Computed values

hexagonal Nb3AlO6 (space group P6322, hexagonal) by r2SCAN => density 6.08 g/cm³, cohesive energy 6.70 eV/atom
orthorhombic Cu2Zr2GeSi (space group Cmcm, orthorhombic) by r2SCAN => density 7.11 g/cm³, energy above competing phases 5 meV/atom, cohesive energy 5.29 eV/atom, states at Fermi level 0.29 per eV per atom
Hf6Ga2Pb3C3 (space group P-3m1) by r2SCAN => density 11.73 g/cm³, energy above competing phases 47 meV/atom, cohesive energy 6.03 eV/atom, states at Fermi level 0.25 per eV per atom
CoIrP4 (space group P21) by r2SCAN => density 7.32 g/cm³, energy above competing phases 31 meV/atom, cohesive energy 4.87 eV/atom
orthorhombic dipotassium ditungstate (space group Cmce, orthorhombic) by r2SCAN => density 4.88 g/cm³, energy above competing phases 28 meV/atom, cohesive energy 5.76 eV/atom
rhombohedral Cu2Pd3 (space group R-3m, rhombohedral) by r2SCAN => density 10.82 g/cm³, energy above competing phases 29 meV/atom, cohesive energy 4.08 eV/atom, states at Fermi level 0.76 per eV per atom
Ru3Ga (space group C2/m) by LDA => density 11.74 g/cm³, energy above competing phases 84 meV/atom, states at Fermi level 0.86 per eV per atom
tetragonal V2Ba2O5 (space group P4/mmm, tetragonal) by r2SCAN => density 6.04 g/cm³, energy above competing phases 90 meV/atom, cohesive energy 5.84 eV/atom, states at Fermi level 0.45 per eV per atom
monoclinic ZrThO4 (space group P2/c, monoclinic) by r2SCAN => density 7.87 g/cm³, energy above competing phases 40 meV/atom, cohesive energy 7.76 eV/atom
antiperovskite Nd3SnN (space group Pm-3m) by r2SCAN => density 7.50 g/cm³, energy above competing phases -25 meV/atom, states at Fermi level 0.58 per eV per atom
Ni3Al2Ge2 (space group R-3m) by PBEsol => density 6.76 g/cm³, energy above competing phases 82 meV/atom, states at Fermi level 0.41 per eV per atom
Pr4Ru3Rh12Hg9B8 (space group P6mm) by r2SCAN => density 11.03 g/cm³, energy above competing phases 60 meV/atom, states at Fermi level 0.44 per eV per atom
rhombohedral Pr4N2F (space group R-3m, rhombohedral) by PBEsol => density 7.12 g/cm³, energy above competing phases 54 meV/atom, states at Fermi level 0.58 per eV per atom
monoclinic UCrO6 (space group C2/m, monoclinic) by r2SCAN+rVV10 => density 5.50 g/cm³, cohesive energy 5.84 eV/atom
rhombohedral GaScAc2O6 (space group R-3, rhombohedral) by r2SCAN => density 8.44 g/cm³, energy above competing phases -2 meV/atom, cohesive energy 6.47 eV/atom
orthorhombic NbSi (space group Cmcm, orthorhombic) by r2SCAN => density 6.55 g/cm³, energy above competing phases 41 meV/atom, cohesive energy 6.16 eV/atom, states at Fermi level 0.51 per eV per atom